DFT results

Fr2O5Se2 (Cm) by r²SCAN+rVV10 -> nearest neighbours (Se–O) 1.66 Å, nearest neighbours (Fr–O) 3.07 Å
Sr4Pt2Al3 intermetallic (C2/m) by DFT-r2SCAN -> unscreened plasma energy of free electrons 3.00 eV, least unscreened plasma energy over polarisations 2.33 eV, lowest plasmon 8.58 eV, plasmonic quality −ε1/ε2 at 633 nm 0.63, sunlight absorbed by an opaque piece 41 %, daylight through a 10 nm film 43 %
Zr3Nb2Ga3 (P63/mcm) by DFT-r2SCAN -> quadrupole coupling size (Nb) 17.4 MHz, highest NQR line (Nb) 2.90 MHz, field gradient Vzz (Ga) 4.72 ×10²¹ V/m², field gradient's asymmetry (Ga) 0.49, quadrupole coupling size (Ga) 19.5 MHz, highest NQR line (Ga) 10.1 MHz
MgRu2P (magnesium ruthenium phosphide) (Cmcm) by DFT-r2SCAN -> volume 14.3 Å³/atom
Y4Cu2AuZn intermetallic (R-3m) by DFT-r2SCAN -> nearest neighbours (Y–Cu) 2.94 Å, nearest neighbours (Y–Au) 3.05 Å, nearest neighbours (Y–Zn) 3.05 Å
Ta4Zn3 intermetallic (P6/mmm) by DFT-r2SCAN -> mean Bader basin volume (Ta) 17.1 Å³, mean Bader basin volume (Zn) 14.2 Å³
Li4AgCu3F12 (lithium silver copper fluoride) (Im-3) by DFT-r2SCAN -> site moments (Ag) -0.13 μB, site moments (Cu) 0.56 μB, site moments (F) 0.04 μB
Ta2Fe3Sn intermetallic (P63/mmc) by DFT-r2SCAN -> log moment slope with log volume 1.63, hydrostatic bulk modulus 168 GPa
Sr2SnGe2 (P4/mbm) by DFT-r2SCAN -> formation energy -0.61 eV/atom
Zn2MnTe3 (zinc manganese telluride) (P3m1) by DFT-r2SCAN -> mean spins with what they induce (Mn) 4.87 μB
Hf2Co3 intermetallic (Cmce) by DFT-r2SCAN -> calculated band gap with spin-orbit coupling 0.00 eV
Rb2NaScI6 (Fm-3m) by r²SCAN+rVV10 -> energy above hull 37 meV/atom, cohesive energy 3.10 eV/atom, density 4.03 g/cm³, formation energy with spin-orbit coupling -1.515 eV/atom
Pd3As2 (palladium arsenide) (Ibam) by DFT-r2SCAN -> permittivity at 633 nm (ε1) -4.6, permittivity at 633 nm (ε2) 22
CsCeCo2F8 (cesium cerium cobalt fluoride) (R-3) by r²SCAN+U -> nearest neighbours (Co–F) 1.91 Å, nearest neighbours (Ce–F) 2.40 Å, nearest neighbours (Cs–F) 3.14 Å
AuBr3I (P1) by r²SCAN+rVV10 -> mean Bader charge (Au) 0.42 e, mean Bader charge (I) 0.26 e, mean Bader charge (Br) -0.23 e
NaNiInCl6 (sodium nickel indium chloride) (P-31c) by r²SCAN+U -> electron mass (in the ab plane) 29 m_e, electron mass (along c) 41 m_e
K3ReO5 (potassium rhenium oxide) (P3121) by DFT-r2SCAN -> field gradient Vzz (Re) -44.2 ×10²¹ V/m², field gradient's asymmetry (Re) 0.02, quadrupole coupling size (Re) 2074 MHz, highest NQR line (Re) 622 MHz
LaCu4Au8 (I4/mmm) by DFT-r2SCAN -> mean Bader charge (La) 1.78 e, mean Bader charge (Cu) 0.29 e, mean Bader charge (Au) -0.37 e
Mg3Ag4 intermetallic (I4/mmm) by DFT-r2SCAN -> colour CIELAB (L*) 87, colour CIELAB (a*) 13, colour CIELAB (b*) 2, colour CIELAB (C*) 13
La3CBi (Pm-3m) by r²SCAN+rVV10 -> permittivity at 633 nm (ε1) 2.2, permittivity at 633 nm (ε2) 6.1
AsTe (P-3m1) by r²SCAN+rVV10 -> interband ε2 (3 eV) 12, interband ε2 (5 eV) 2.7
Ca8Pd2Au3 intermetallic (Cmmm) by DFT-r2SCAN -> electrons per atom (filled shells, Pd 4d) 9.7, band centre from the Fermi level (filled shells, Pd 4d) -2.98 eV, electrons per atom (filled shells, Au 5d) 9.8, band centre from the Fermi level (filled shells, Au 5d) -4.93 eV
C10H18N2O8Zn (P21/c) by r²SCAN+rVV10 -> electron density of states mass 26 m_e, effective density of conduction states at 300 K 3.4e+21 per cm³, distance to the next conduction band 0.00 eV, hole mass 2.5 m_e, hole density of states mass 4.2 m_e, effective density of valence states at 300 K 2.2e+20 per cm³
Zr4Ru7Ge6 (Im-3m) by DFT-r2SCAN -> electrons per atom (filled shells, Zr 4d) 2.9, band centre from the Fermi level (filled shells, Zr 4d) -2.86 eV, electrons per atom (filled shells, Ru 4d) 7.4, band centre from the Fermi level (filled shells, Ru 4d) -2.59 eV, electrons per atom (filled shells, Ge 4s) 1.3, band centre from the Fermi level (filled shells, Ge 4s) -9.38 eV
Ho3Ni6Al2 intermetallic (Im-3m) by DFT-r2SCAN -> quadrupole coupling size (Al) 7.54 MHz, highest NQR line (Al) 2.26 MHz
U2Ir2In (P4/mbm) by DFT-r2SCAN -> shear modulus 42.4 GPa, Young's modulus 115 GPa, Poisson ratio 0.36, density 15.3 g/cm³, hydrostatic bulk modulus 136 GPa, universal anisotropy index 0.20
Ra2CdWO6 (radium cadmium tungsten oxide) (Fm-3m) by DFT-r2SCAN -> formation energy -2.58 eV/atom
K2TlPuO6 (Fm-3m) by r²SCAN shifted to the HSE06 gap -> refractive index at long wavelengths 2.36, electronic permittivity 5.57, refractive index at 589 nm 2.61, onset of direct absorption at 1 per μm 2.46 eV, calculated onset above band gap 0.36 eV, onset of direct absorption at 10 per μm 2.91 eV
CaCN2 (Pnma) by DFT-r2SCAN -> mean Bader basin volume (Ca) 12.4 Å³, mean Bader basin volume (C) 6.9 Å³, mean Bader basin volume (N) 18.4 Å³
CaRh3GaSn (P-6m2) by DFT-r2SCAN -> mean Bader basin volume (Ca) 14.5 Å³, mean Bader basin volume (Rh) 21.4 Å³, mean Bader basin volume (Ga) 13.9 Å³, mean Bader basin volume (Sn) 18.3 Å³
Na2BaNpCl8 (P2/m) by r²SCAN+U -> electrons per atom (filled shells, Ba 5p) 6.0, band centre from the valence band top (filled shells, Ba 5p) -11.09 eV, electrons per atom (filled shells, Np 6d) 2.1, electrons per atom (filled shells, Np 5f) 3.8, band centre from the valence band top (filled shells, Np 5f) -1.48 eV, electrons per atom (filled shells, Cl 3p) 5.5
CaReN3 (calcium rhenium nitride) (C2/c) by DFT-HSE06 -> calculated band gap 2.84 eV